Simulation summary

r²SCAN predicts that Ca2TiO4(001) in Fddd (outermost layer 2 O, subsurface Ca2Ti) has an outer atoms move out from slab middle (O) of -0.12 Å.

r2SCAN+rVV10 predicts that the (011) surface of Zn(N3)2 in P21/c (ending in N (out of 3 N) over N, N, 2 N (out of 3 N) and N) has an outer atoms move out from slab middle (N) of -0.77 Å.

r²SCAN gives V12O29(100) in C2/m (outermost layer a half-occupied layer of O, subsurface O and O) an outer atoms move out from slab middle (O) of 0.13 Å.

r²SCAN gives BaPdSi(110) in P2_13 (outermost layer Ba, subsurface BaPdSi) an outer atoms move out from slab middle (Ba) of -0.17 Å.

r²SCAN predicts that V2MoO8(201) in C2/m (outermost layer a half-occupied layer of MoO, subsurface O) has an outer atoms move out from slab middle (Mo) of 0.13 Å and an outer atoms move out from slab middle (O) of 0.71 Å.

r²SCAN predicts that In2IrO6(110) in P4_2/mnm (outermost layer O, subsurface 2 O) has an outer atoms move out from slab middle (O) of 0.00 Å.

r²SCAN gives the (010) surface of Li5NbO5 in C2/m (ending in Li5NbO5 over Li5NbO5) an outer atoms move out from slab middle (Nb) of -0.15 Å.

r²SCAN predicts that ZrMoN2(101) in Pnma (outermost layer Zr, subsurface N) has an outer atoms move out from slab middle (Zr) of -0.30 Å.

r²SCAN predicts that V3S4(20-1) in C2/m (outermost layer S, subsurface VS) has an outer atoms move out from slab middle (S) of 0.02 Å.

r²SCAN gives the (001) surface of CrB-type ZrAl in Cmcm (ending in ZrAl over ZrAl) an outer atoms move out from slab middle (Zr) of -0.16 Å and an outer atoms move out from slab middle (Al) of 0.09 Å.

r2SCAN+rVV10 predicts that trigonal Mg3Bi2(0001) (outermost layer a half-occupied layer of Mg, subsurface Bi) has an outer atoms move out from slab middle (Mg) of -1.09 Å.

r²SCAN gives Sr8Cu3In4N5(010) in Immm (outermost layer Sr4InN2, subsurface Cu3In2N) an outer atoms move out from slab middle (In) of -0.10 Å, an outer atoms move out from slab middle (Sr) of 0.11 Å and an outer atoms move out from slab middle (N) of -0.05 Å.

r²SCAN gives the (11-3) surface of HfPdGe in P21/m (ending in PdGe3 over 2 Hf) an outer atoms move out from slab middle (Ge) of 0.08 Å and an outer atoms move out from slab middle (Pd) of -0.27 Å.

r²SCAN gives CaMg5Se6(11-1) in C2/m (outermost layer Se, subsurface 2 Mg) an outer atoms move out from slab middle (Se) of 0.04 Å.

r2SCAN+rVV10 gives the (010) surface of CrH16C8O2Br2 in P-1 (ending in half a plane of H over half a plane of H and HC) an outer atoms move out from slab middle (H) of 0.07 Å.

r2SCAN+U gives Rb2CrF5(101) in Pnma (outermost layer Rb, subsurface 2 F) an outer atoms move out from slab middle (Rb) of -0.21 Å.

r2SCAN+rVV10 predicts that BaZn2Sb2(100) in Pnma (outermost layer Ba, subsurface Sb) has an outer atoms move out from slab middle (Ba) of -0.55 Å.

r²SCAN gives Fe3Al3Si2(10-1) in P-1 (outermost layer FeSi, subsurface Al) an outer atoms move out from slab middle (Si) of -0.06 Å and an outer atoms move out from slab middle (Fe) of -0.09 Å.

r2SCAN+rVV10 gives the (010) surface of (H3O)Al(H5O2)F5·2H2O in Pc (ending in half a plane of H4F2 over 2 H) an outer atoms move out from slab middle (F) of -0.11 Å.

r²SCAN predicts that MoSi2(100) in Pnma (outermost layer Si, subsurface Si and 2 Mo) has an outer atoms move out from slab middle (Si) of -0.15 Å.

r2SCAN+U predicts that Bi2InCrO6(001) in P2_1/c (outermost layer BiO, subsurface O) has an outer atoms move out from slab middle (Bi) of 0.13 Å and an outer atoms move out from slab middle (O) of -0.16 Å.

r²SCAN predicts that Er2Ru3Ge5(101) in Ibam (outermost layer Ru, subsurface Ge) has an outer atoms move out from slab middle (Ru) of -0.30 Å.

r2SCAN+U gives AgMgNiF6(001) in C2/c (outermost layer a half-occupied layer of Ag, subsurface 3 F) an outer atoms move out from slab middle (Ag) of -0.31 Å.

r2SCAN+rVV10 predicts that hexagonal antiperovskite Ba3BiN(10-11) (outermost layer a half-occupied layer of N, subsurface 2 Ba) has an outer atoms move out from slab middle (N) of 0.07 Å.

r²SCAN gives the (001) surface of RbAlF4 in P4/mbm (ending in half a plane of Rb over F) an outer atoms move out from slab middle (Rb) of -0.57 Å.

r2SCAN+U predicts that the (10-10) surface of ZnNiPdF6 in P-31c (ending in half a plane of Pd2F4 over ZnNiF4) has an outer atoms move out from slab middle (Pd) of -0.58 Å.

r²SCAN predicts that ZnNi2O4(110) in I4_1/a (outermost layer a half-occupied layer of Zn, subsurface O) has an outer atoms move out from slab middle (Zn) of -0.72 Å.

r²SCAN predicts that Nb3AlC(130) in Cmcm (outermost layer Al, subsurface 3 Nb) has an outer atoms move out from slab middle (Al) of 0.18 Å.

r2SCAN+rVV10 predicts that AgGaTe2(001) in P-4m2 (outermost layer a half-occupied layer of Ag, subsurface Te) has an outer atoms move out from slab middle (Ag) of -1.23 Å.

r²SCAN predicts that Ba2VN3(021) in Cmce (outermost layer Ba, subsurface N, Ba, N, V, N and BaN2) has an outer atoms move out from slab middle (Ba) of -0.16 Å.

r²SCAN predicts that AlTa2O6(100) in P4_2/mnm (outermost layer O, subsurface 2 O) has an outer atoms move out from slab middle (O) of 0.03 Å.

r2SCAN+rVV10 gives HfSe2S(10-1) in P2_1/m (outermost layer S, subsurface 2 Se) an outer atoms move out from slab middle (S) of -0.09 Å.